Crystal	Space group	measured	Method	Result
C8H16CuN8Ni	P-1	-	r²SCAN+rVV10	saturation magnetization 0.037 T
TlRu2O8	C2/m, #12	-	r²SCAN	density of states at the Fermi energy 0.60 per eV per atom
Mg2Hf2Zr	I4/mmm	-	r²SCAN	number of electrons in occupied 5d states per Hf atom 3.3; band center ε_5d − E_F of occupied Hf states -1.47 eV; number of electrons in occupied 4d states per Zr atom 3.1; band center ε_4d − E_F of occupied Zr states -1.63 eV
CrNi2Pt	P4/mmm, #123	-	r²SCAN	mean Cr Bader volume 9.7 Å³; mean Ni Bader volume 11.1 Å³; mean Pt Bader volume 17.7 Å³
YRh5Sb2	Immm, #71	-	r²SCAN	volume per atom 18.1 Å3/atom
TiWP	P-62m, #189	-	r²SCAN	abs. cross section per particle volume (small sphere in water, 400–700 nm) 9.0 μm²/μm³; abs. cross section per particle volume (small sphere in water, 700–1350 nm) 3.6 μm²/μm³
La6C2O3N	C2/m, #12	-	r²SCAN	46 component of the elastic stiffness tensor in Voigt notation 4.2 GPa
CuAg4Au4	I4/mmm, #139	-	r²SCAN	CIE L* 90; color coordinate a* 3; CIE b* 24; CIELAB chroma C* 24
Ag2Cr2TiSe6	P-31m, #162	-	r²SCAN	in-plane electron effective mass m*_ab 1.3 m_0; m_e* along c 6.7 m_0
La2AgGa3Al4	P-4m2, #115	-	r²SCAN	ε_2^inter(0.5 eV) 73; ε_2^inter(0.75 eV) 52; ε_2^inter(1 eV) 49; ε_2^inter(1.25 eV) 40; ε_2^inter(1.5 eV) 33; ε_2^inter(2 eV) 28
Y5SiS5	C2/m, #12	-	r²SCAN	11 component of the elastic stiffness tensor in Voigt notation 136 GPa; 12 component of the elastic stiffness tensor in Voigt notation 25.7 GPa; 13 component of the elastic stiffness tensor in Voigt notation 41.8 GPa; 22 component of the elastic stiffness tensor in Voigt notation 190 GPa; 23 component of the elastic stiffness tensor in Voigt notation 26.6 GPa; 33 component of the elastic stiffness tensor in Voigt notation 151 GPa
MnPt6Al5	C2/m, #12	-	r²SCAN	B_0 196 GPa
Gd3Au4Al2	C2/m, #12	-	r²SCAN	PDOS(E_F) of gadolinium 5d orbitals per eV per atom of Gd 0.71; PDOS(E_F) of gadolinium 4f orbitals per eV per atom of Gd 0.052; PDOS(E_F) of gold 5d orbitals per eV per atom of Au 0.070; PDOS(E_F) of aluminum 3p orbitals per eV per atom of Al 0.55
K2CO3	P63/mmc, #194	K2CO3 (monoclinic, P21/c): formation enthalpy = -1150 kJ/mol	r²SCAN	formation energy from the elements -1.90 eV atom⁻¹
Sc2ZrZn5	Amm2, #38	-	r²SCAN	ρλ figure of merit along the worst transport axis 26.3 ×10⁻¹⁶ Ω m²
KPbVO4	Pnma, #62	-	r²SCAN	formation energy from the elements -2.23 eV atom⁻¹
Zr3Ti4	P63/m, #176	-	r²SCAN	mean Zr Bader volume 22.1 Å³; mean Ti Bader volume 18.3 Å³
ordered In0.25Ga0.5Al0.25	Pmmm, #47	-	r²SCAN	unscreened Drude plasma frequency ħω_p 9.66 eV; unscreened plasma energy (minimum over polarisation directions) 9.36 eV; energy of the lowest-lying plasmon 13.19 eV; LSPR quality factor −ε′/ε″ (λ = 633 nm) 2.1; fraction of incident sunlight absorbed by an opaque specimen 11 %; visible transmittance T_vis at a film thickness of 10 nm 11 %
Ba4GeSiS8	Pmc21, #26	-	r²SCAN+rVV10	shortest Si–S distance 2.11 angstrom; shortest Ge–S distance 2.18 angstrom; shortest Ba–S distance 3.10 angstrom
Ba2PtIrN2	Pmmm	-	r²SCAN	volume per atom 20.8 Å3/atom
Bi2ZnPtO6	P21/c, #14	-	r²SCAN	Pugh ratio (K/G) 2.34; longitudinal wave speed c_L 4.13 km/s; transverse acoustic velocity 2.16 km/s; average speed of sound 2.41 km/s; Θ_D 308 K; minimum lattice thermal conductivity 0.86 W m⁻¹ K⁻¹
V6Mo	R-3	-	r²SCAN	average interband ε₂ between 800 and 2500 nm 27
La5Ni2Ge5	C2/m	-	r²SCAN	PDOS(E_F) of lanthanum 5d orbitals per eV per atom of La 0.59; PDOS(E_F) of lanthanum 4f orbitals per eV per atom of La 0.090; PDOS(E_F) of nickel 3d orbitals per eV per atom of Ni 0.62; PDOS(E_F) of germanium 4s orbitals per eV per atom of Ge 0.029; PDOS(E_F) of germanium 4p orbitals per eV per atom of Ge 0.51
La4SnPSe2	P2/m, #10	-	r²SCAN+rVV10	PDOS(E_F) of lanthanum 5d orbitals per eV per atom of La 0.45; PDOS(E_F) of lanthanum 4f orbitals per eV per atom of La 0.073; PDOS(E_F) of tin 5s orbitals per eV per atom of Sn 0.001; PDOS(E_F) of tin 5p orbitals per eV per atom of Sn 0.19; PDOS(E_F) of phosphorus 3p orbitals per eV per atom of P 0.052; PDOS(E_F) of selenium 4p orbitals per eV per atom of Se 0.052